{"formula": "(101) surface of α-cristobalite SiO2 bearing 2.4 trimethylsiloxy and 2.4 OH groups per square nanometer", "case": "N atom (in N2O; bonded to N, and to C of the surface; accepting an H bond from O) of reacted N2O (turned into CH3N2O (with CH3 from the slab, on Si)), coverage 0.61 × 10¹⁴ cm⁻²", "xc": "PBEsol ΔSCF on r²SCAN+rVV10 geometries", "remark": "not checked against measurements; one of several forms of this termination; other products may be lower; less sure, as electrons probably drifted into a level that the hole pulls down", "N 1s binding energy minus that of N bonded to N in gaseous N2O [eV]": -3.31}